Computed values

Y$_{3}$U$_{2}$Ru$_{4}$ (No. 139) was studied in r2SCAN, where its density equals 10.73 g/cc, its E$_{compound}$ − E$_{competing}$ phases equals 127 meV atom⁻¹, its E$_{coh}$ per atom equals 5.75 eV atom⁻¹ and its DOS at E$_{F}$ equals 0.79 per eV per atom.
Pt$_{7}$InGe$_{2}$ (No. 139) was studied in r2SCAN, where its net magnetization equals 0.00 μB per atom.
Within r2SCAN, CsSbTeO$_{6}$ (No. 74) is found to have a ΔH$_{f}$ of -1.53 eV atom⁻¹.
ZnSn(BO$_{3}$)$_{2}$ (No. 148) was studied in r²SCANh, where its volume equals 9.6 Å^3/atom.